DFT results

At the HSE06 level, MgScAuPt (P4mm) shows a N(E) within ~0.2 eV of EF of 0.352 states/eV per atom and a mean carrier speed at the Fermi energy of 8.264 10⁵ m/s.
At the PBEsol level, Ca2RhN2 (I4/mmm) shows a N(E) within ~0.2 eV of EF of 0.687 states/eV per atom, a G_VRH of 49.86 GPa, a Hill-averaged Young's modulus of 126.9 GPa, a stiffness matrix element C11 of 122.5 GPa, a stiffness matrix element C12 of 66.64 GPa and a stiffness matrix element C13 of 61.58 GPa.
According to r2SCAN+SOC, trigonal CMn2 (P-3m1, no. 164) has a N(E) within ~0.2 eV of EF of 0.609 states/eV per atom, a largest single-site spin moment (m_max) of 2.771 μB and a maximum absolute site-resolved orbital moment m_orb of 0.002 μB.
According to PBEsol, SrCaAu2 (Amm2) has a N(E) within ~0.2 eV of EF of 0.576 states/eV per atom, a mean carrier speed at the Fermi energy of 5.220 10⁵ m/s, a G_VRH of 20.20 GPa, a Hill-averaged Young's modulus of 53.17 GPa, a direction-averaged ωp of 4.436 eV and a direction-averaged resistivity scaling figure of merit (ρ0λ) of 15.56 10⁻¹⁶ Ω m².
At the PBEsol level, tetragonal Ag2PdPt (P4/mmm, no. 123) shows a N(E) within ~0.2 eV of EF of 0.568 states/eV per atom, a mean carrier speed at the Fermi energy of 5.900 10⁵ m/s, a G_VRH of 48.96 GPa, a Hill-averaged Young's modulus of 134.2 GPa, a stiffness matrix element C11 of 281.1 GPa and a stiffness matrix element C12 of 103.2 GPa.
According to HSEsol, Ru2Co2PtNi (P4/mmm) has a N(E) within ~0.2 eV of EF of 0.475 states/eV per atom, a spin polarisation in the vicinity of the Fermi level of -11.08 % and a largest single-site spin moment (m_max) of 2.374 μB.
At the PBEsol level, VSiC2 (Pmn21) shows a N(E) within ~0.2 eV of EF of 0.665 states/eV per atom, a G_VRH of 75.05 GPa, a Hill-averaged Young's modulus of 201.3 GPa, a Poisson's ratio (Voigt–Reuss–Hill average) of 0.341, a longitudinal sound velocity vl (polycrystalline) of 8.867 km/s and a transverse acoustic velocity vT in polycrystalline form of 4.353 km/s.
At the optB88-vdW level, TiSeTe (P3m1) shows a N(E) within ~0.2 eV of EF of 0.424 states/eV per atom and a mean carrier speed at the Fermi energy of 3.124 10⁵ m/s.
According to PBEsol, monoclinic HfNbSi6Ta (P2, no. 3) has a N(E) within ~0.2 eV of EF of 0.222 states/eV per atom, a G_VRH of 139.3 GPa, a Hill-averaged Young's modulus of 331.0 GPa, a Poisson's ratio (Voigt–Reuss–Hill average) of 0.188, a longitudinal sound velocity vl (polycrystalline) of 6.836 km/s and a transverse acoustic velocity vT in polycrystalline form of 4.236 km/s.
At the optB88-vdW level, tetragonal B2Ir2LaN (I4/mmm, no. 139) (-0.8% axial strain in the [001] direction) shows a N(E) within ~0.2 eV of EF of 0.160 states/eV per atom, a strain-induced change in total energy of 0.516 meV per atom and a σ (uniaxial, tension positive) of -1.752 GPa.
According to HISS, cubic AgBaCuSr (F-43m, no. 216) has a N(E) within ~0.2 eV of EF of 0.726 states/eV per atom, a mean carrier speed at the Fermi energy of 5.261 10⁵ m/s, a G_VRH of 12.77 GPa, a Hill-averaged Young's modulus of 32.45 GPa, a stiffness matrix element C11 of 42.42 GPa and a stiffness matrix element C12 of 14.18 GPa.
At the r2SCAN level, rhombohedral IrNi3Y2 (R-3m, no. 166) shows a N(E) within ~0.2 eV of EF of 0.892 states/eV per atom.
According to PBEsol, tetragonal SSc2 (P4/nmm, no. 129) has a N(E) within ~0.2 eV of EF of 0.844 states/eV per atom.
At the OFR2 level, orthorhombic TaW3 (Immm, no. 71) shows a N(E) within ~0.2 eV of EF of 0.358 states/eV per atom and a mean carrier speed at the Fermi energy of 7.827 10⁵ m/s.
According to vdW-DF-cx, tetragonal La2MgOY (P4/mmm, no. 123) has a N(E) within ~0.2 eV of EF of 0.846 states/eV per atom.
According to SCAN, VRu2Zn (P4/mmm) has a N(E) within ~0.2 eV of EF of 0.639 states/eV per atom and a mean carrier speed at the Fermi energy of 3.682 10⁵ m/s.
At the TM level, D022 Al3Ta (I4/mmm, no. 139) shows a N(E) within ~0.2 eV of EF of 0.168 states/eV per atom and a mean carrier speed at the Fermi energy of 3.365 10⁵ m/s.
At the HSE06 level, In2Sc2Zr (I4/mmm) shows a N(E) within ~0.2 eV of EF of 0.908 states/eV per atom.
According to r2SCAN, melonite (NiTe2) has a N(E) within ~0.2 eV of EF of 0.518 states/eV per atom, a mean carrier speed at the Fermi energy of 5.503 10⁵ m/s, a Drude plasma frequency for light polarized along c of 4.476 eV, a direction-averaged resistivity scaling figure of merit (ρ0λ) of 15.46 10⁻¹⁶ Ω m², a ρλ perpendicular to the c-axis of 15.30 10⁻¹⁶ Ω m² and a ρ × λ parallel to the c axis of 15.81 10⁻¹⁶ Ω m².
According to MS2, orthorhombic B3W2 (Imm2, no. 44) has a N(E) within ~0.2 eV of EF of 0.260 states/eV per atom.
According to HSE06, tetragonal BNi2 (I4/mcm, no. 140) (pressurized to 6 GPa) has a N(E) within ~0.2 eV of EF of 0.369 states/eV per atom.
At the LDA (VWN) level, orthorhombic AuSn (Cmcm, no. 63) shows a N(E) within ~0.2 eV of EF of 0.446 states/eV per atom and a mean carrier speed at the Fermi energy of 10.40 10⁵ m/s.
According to PBEsol, tetragonal Au3Nb (P4/nmm, no. 129) has a N(E) within ~0.2 eV of EF of 0.758 states/eV per atom.
At the optB88-vdW level, tetragonal HfMoNb2 (P4/mmm, no. 123) ([001], [100] shear strain component = +1.5%) shows a N(E) within ~0.2 eV of EF of 1.215 states/eV per atom, a mean carrier speed at the Fermi energy of 4.254 10⁵ m/s, a strain-induced change in total energy of 0.567 meV per atom and a tangential stress of 0.593 GPa.